DSH gives cubic TiMg6O8 (Fm-3m) (uniaxial [001] strain of +1.5%, laterally clamped) a calculated minimum direct energy gap of 7.738 eV.
GW (G0W0@HSE06) gives SrScAgTe3 (Cmcm) a calculated minimum direct energy gap of 1.733 eV.
HSE03+SOC predicts that tetragonal ordered CsK0.5Rb0.5Se (P-4m2) has a calculated minimum direct energy gap of 2.365 eV, a Hill-averaged shear modulus G_H of 5.25 GPa, a Young's modulus (Voigt–Reuss–Hill average) of 13.99 GPa, a stiffness matrix element C11 of 20.62 GPa, a stiffness matrix element C12 of 12.43 GPa and a stiffness matrix element C13 of 8.67 GPa.
optB88-vdW gives trigonal PtHfS4 (P-3m1) (biaxially strained by +2% in the (0001) plane) a calculated minimum direct energy gap of 1.243 eV.
HLE17 gives cubic RhAsSe (P2_13) (biaxially strained by -1.5% in the (111) plane) a calculated minimum direct energy gap of 1.249 eV.
TPSS predicts that cubic LuKCs2Cl6 (Fm-3m) (remark: doubtful: the result may have an error that comes from the set-up or the analysis) has a calculated minimum direct energy gap of 5.753 eV.
CAM-B3LYP+SOC gives Cd2SiO4 (I-42d) a calculated minimum direct energy gap of 6.468 eV.
DFT (PBEsol) gives orthorhombic ordered Ga0.8Al0.2P0.6As0.4 (Imm2) a calculated minimum direct energy gap of 1.219 eV.